Computed values

YNiAl (Pbcm) by r2SCAN -> mean Bader charge (Y) 1.52 e, mean Bader charge (Ni) -2.17 e, mean Bader charge (Al) 0.65 e
Ag3BO3 (silver(I) orthoborate) (#155) by r2SCAN -> mean Bader charge (Ag) 0.59 e, mean Bader charge (B) 2.40 e, mean Bader charge (O) -1.39 e
LiTl2CmCl6 (#2) by r2SCAN+rVV10 -> mean Bader charge (Li) 0.92 e, mean Bader charge (Tl) 0.78 e, mean Bader charge (Cm) 2.04 e, mean Bader charge (Cl) -0.75 e
Ta3B2S (#194) by r2SCAN -> mean Bader charge (Ta) 1.56 e, mean Bader charge (B) -1.70 e, mean Bader charge (S) -1.28 e
Zr3Mg5 (#123) by r2SCAN -> mean Bader charge (Mg) 0.16 e, mean Bader charge (Zr) -0.27 e
AcYTl2Se4 (#10) by r2SCAN+rVV10 -> mean Bader charge (Tl) 0.56 e, mean Bader charge (Y) 1.97 e, mean Bader charge (Ac) 1.97 e, mean Bader charge (Se) -1.27 e
ZrNp3P4 (#65) by r2SCAN -> mean Bader charge (Np) 1.58 e, mean Bader charge (Zr) 1.81 e, mean Bader charge (P) -1.64 e
Y2NiCuC (P4/mmm) by r2SCAN -> mean Bader charge (Y) 1.66 e, mean Bader charge (Ni) -0.34 e, mean Bader charge (Cu) -1.35 e, mean Bader charge (C) -1.63 e
Tl2U3Po6 (#12) by r2SCAN+rVV10 -> mean Bader charge (U) 1.59 e, mean Bader charge (Tl) 0.43 e, mean Bader charge (Po) -0.94 e
Fe2Pr2Si2C (#12) by r2SCAN -> mean Bader charge (Pr) 1.56 e, mean Bader charge (Fe) -0.07 e, mean Bader charge (Si) -0.78 e, mean Bader charge (C) -1.42 e
AgCaSeI (#166) by r2SCAN+rVV10 -> mean Bader charge (Ag) 0.29 e, mean Bader charge (Ca) 1.50 e, mean Bader charge (Se) -1.04 e, mean Bader charge (I) -0.75 e
InS (indium(II) sulfide) (#71) by r2SCAN+rVV10 -> mean Bader charge (In) 0.98 e, mean Bader charge (S) -0.98 e
C11H14Cl3NO6 (P21) by r2SCAN+rVV10 -> mean Bader charge (C) 0.65 e, mean Bader charge (H) 0.10 e, mean Bader charge (O) -1.16 e, mean Bader charge (N) -1.18 e, mean Bader charge (Cl) -0.14 e
SrBa2As2 (#14) by r2SCAN+rVV10 -> mean Bader charge (Ba) 1.29 e, mean Bader charge (Sr) 1.33 e, mean Bader charge (As) -1.96 e
C4H4CuN2O4Re (#14) by r2SCAN+rVV10 -> mean Bader charge (Cu) 0.84 e, mean Bader charge (Re) 2.89 e, mean Bader charge (C) 0.53 e, mean Bader charge (O) -0.95 e, mean Bader charge (N) -1.30 e, mean Bader charge (H) 0.14 e
Zr2ScAs2 (#127) by r2SCAN -> mean Bader charge (Sc) 1.30 e, mean Bader charge (Zr) 1.14 e, mean Bader charge (As) -1.79 e